Calculated properties

| compound | symmetry | experiment | functional | result |
|---|---|---|---|---|
| rock-salt SiC | Fm-3m | SiC (phase not stated): density 3211 kg/m³ (whisker), cohesive energy 1230 kJ/mol (enthalpy of atomization) | r2SCAN | ρ_calc 4.07 g cm⁻³; decomposition energy (negative if stable) 836 meV/atom; cohesion energy 5.60 eV/atom; total density of states (TDOS) at EF 0.13 per eV per atom |
| Zr5Ti4 | P6/mmm | - | r2SCAN | V/N 20.9 A^3/atom |